- low-density amorphous structure of InGaZnO4 at 5.53 grams per cubic centimetre, O atom (bonded to 1 In, 1 Ga and 1 Zn; 2.48 Å from the defect) at an O vacancy holding one H (charge -1; as H on metal; the missing O was bonded to 1 In, 1 Ga and 2 Zn; nearest metals Ga at 1.9 Å, Zn at 2.0 Å, In at 2.2 Å, Zn at 2.7 Å and Ga at 3.5 Å): LAK on r²SCAN geometries (remark: such values missed their lab check; a learned potential made the glass; it may ionize in a larger cell; metals trap two of the electrons, and in HSE06 such forms are almost never as stable as charge +1) ¹⁷O quadrupolar coupling constant C_Q -3.81 MHz
- amorphous phase of In-Ga-Zn-O with 2:1:1 cation stoichiometry, O atom (bonded to 2 In, 1 Ga and 1 Zn at 1.91 to 2.16 Å), quenched sample no. 4, free of defects: HSE06 on r²SCAN geometries (remark: such values missed their lab check; a learned potential made the glass) ¹⁷O quadrupolar coupling constant C_Q 0.43 MHz